Calculated properties

* scandium zirconium titanium phosphide Sc2Zr3Ti3P4 (space group Pmn21), 2/2 superlattice: OFR2 (remark: doubtful: it includes the strain energy of another functional's geometry) formation energy -1.08 eV/atom
* Mo3WS4Se4 (space group Pm): MACE-MPA-0+D3(BJ) (machine-learned potential) formation energy -0.81 eV/atom
* strontium calcium copper antimonide Sr3CaCu2Sb2 (space group P-4m2): mBEEF (remark: doubtful: it includes the strain energy of another functional's geometry) formation energy -0.58 eV/atom
* Ta2AsP (space group Pmm2), 2/2 superlattice: PET-OMat-S (machine-learned potential) formation energy -0.71 eV/atom
* intermetallic Zr4CuZnGa2 (space group R-3m): optB88-vdW (remark: doubtful: it includes the strain energy of another functional's geometry) formation energy -0.35 eV/atom
* Zn2STe (space group I-42d): HSE06 formation energy -0.74 eV/atom
* intermetallic MoNi3 (space group Pm-3m): rev-vdW-DF2 (remark: doubtful: it includes the strain energy of another functional's geometry) formation energy 0.09 eV/atom
* GeSe2 (space group P42/nmc): r²SCAN+D3(BJ) formation energy -0.27 eV/atom [experimental value: GeSe2 (phase not stated): formation enthalpy = -93.2 kJ/mol (298.15 K)]
* TaNbCrMoC2 (space group P3m1), 1/1 superlattice: r²SCAN formation energy -0.30 eV/atom
* ZrHfCrSe (space group Pmma), 2 + 2 superlattice: MACE-MPA-0 (machine-learned potential) formation energy -0.31 eV/atom
* intermetallic Hf4Ir3Rh3 (space group Cmme), 2/2 superlattice: r²SCAN formation energy -0.85 eV/atom
* intermetallic Ta5Nb5Mn2 (space group Pmmm), 1/1 superlattice: LDA (remark: doubtful: it includes the strain energy of another functional's geometry) formation energy 0.01 eV/atom
* yttrium tantalum nitride YTaN2 (space group P63/mmc): AM05 (remark: doubtful: it includes the strain energy of another functional's geometry) formation energy -1.75 eV/atom
* intermetallic Ti2Al3Pt3 (space group R-3m), 2/2 superlattice: r²SCAN formation energy -0.76 eV/atom
* AlB2-type YB2 (space group P6/mmm): HSE06 formation energy -0.63 eV/atom
* gold silver sulfide AuAg2S2 (space group I4/mmm): RPA@r²SCAN (remark: doubtful: it includes the strain energy of another functional's geometry) formation energy -0.05 eV/atom